## zinc-blende InP (F-43m), Pb on In's site, with the pure elements as reservoirs
rev-vdW-DF2 with HSE06 band edges results
remark: not checked against measurements
formation energy with the Fermi level at midgap: 1.22 eV
thermodynamically stable charge state at EF = E_VBM + Eg/2: 1 e

## a-InGaZnO4 at a low density of 5.24 g/cm³, O atom (bonded to 1 Ga and 2 Zn; 2.80 Å from the defect) at an O vacancy holding one H (charge +1; as H on metal; the missing O was bonded to 2 Ga and 1 Zn; nearest metals Ga at 1.9 Å, Zn at 2.7 Å, Ga at 3.1 Å, Zn at 3.2 Å and Ga at 3.3 Å)
r²SCAN results
remark: such values missed their lab check; a learned potential made the glass
¹⁷O NMR quadrupolar coupling parameter C_Q: 5.75 MHz
quadrupolar asymmetry: 0.48

## Pd5TlAs (P4/mmm), r2SCAN-optimized geometry
r²SCAN + Boltzmann transport with a constant mean free path results
remark: this method missed its lab check; the bands' parts of the mean Hall coefficient nearly cancel, so unequal scattering could change even its sign
effective carrier density derived from the magnitude of the averaged Hall coefficient at 295 K: 4.19 ×10²² cm⁻³
ratio of Hall mobility to mean free path (in nm) at 295 K: 0.440 cm²/Vs

## YAl3N4 (Cm), Zn on Y's site, an ordered alloy
HSE results
remark: a charge may not be stable; not checked against measurements
ZPL energy for electron capture by the 0 charge state: 2.59 eV
relaxation energy for electron capture in charge state 0: 0.77 eV
⟨ħω⟩ (e⁻ capture, initial q = 0): 68 meV
lower limit on the Huang–Rhys factor for electron capture by a center of charge 0: 11.3
classical energy barrier to non-radiative electron capture by the defect in charge state 0: 1.08 eV
Eem (radiative e⁻ capture, initial charge 0): 1.82 eV

## intermediate of the gas-phase ligand exchange TiCpCl3 + AlH3 → TiHCpCl2 + AlH2Cl, spin singlet, original and newly formed bonds coexisting
ωB97X-D3(BJ) results
molar entropy at 298 K and 1 bar referenced to the isolated reactants: -170.1 J/(mol K)
bond length d_Ti–Al of the additional bond between the two reacting species: 3.00 Å
Mayer bond order for the additional inter-reactant Ti-Al bond: 0.25
total Hirshfeld charge of the reactant 1 fragment: 0.08 e

## an intermediate of the gas-phase reaction Mo(MeCp)(CO)2(NO) + Si(NH2)4 → Mo(NH2)(CO)2(NO) + Si(NH2)3(cyclo[C(CH3)CHCHCHCH]), singlet, with both the old and the new bonds; second reactant: a molecular model of an amino group; surface modeled: silicon nitride
ωB97X-D3(BJ) results
r(Si–C) for the bond made in the reaction: 1.95 Å
Mayer bond order for the silicon–carbon bond established in the course of the reaction: 0.82

## monoclinic HfO2 (P21/c), interstitial O next to interstitial O, charge -1, spin 1/2, about C1 symmetry
HSE results
remark: this charge is never the stable one
total net spin on hafnium atoms: -0.04 electrons
total net spin on oxygen atoms: 1.04 electrons

## cyclo[CH2CH2CH2CH2CH2CH2] adsorbed on Al-terminated RuAl(100)
detailed balance with unit sticking on r²SCAN+rVV10//rev-vdW-DF2 results
remark: the same calculation in rev-vdW-DF2 missed its lab check on binding energies
log10 of the rate constant for desorption in s⁻¹ at 200 °C: 10.8
log10 of the rate constant for desorption in s⁻¹ at 300 °C: 11.5
log10 of the rate constant for desorption in s⁻¹ at 400 °C: 11.9